Simulation summary

1. amorphous In-Ga-Zn oxide (In:Ga:Zn = 1:1:4), Zn atom (neighbours O at 1.95, 1.96 and 1.99 Å; H at 1.67 Å; nearest metal Zn at 2.79 Å; 1.67 Å from the defect) at interstitial H (charge -1; as H on metal; nearest metals Zn at 1.7 Å, Zn at 1.8 Å, Zn at 2.2 Å, Zn at 2.7 Å and Zn at 2.9 Å): DFT-r2SCAN (remark: such values missed their lab check; a learned potential made the glass; usually not the lowest form at this charge) C_Q(⁶⁷Zn) 16.6 MHz, asymmetry parameter η of the electric field gradient tensor 0.49
2. monoclinic ZrO2 (P21/c), Li on Zr's site, net spin 1 μB at charge 0 and 0 μB at charge -1: HISS (remark: such values missed their lab check) vertical transition energy for radiative electron capture, initial charge state 0 2.32 eV, vertical optical ionization energy, electron to the conduction band, initial charge state -1 5.75 eV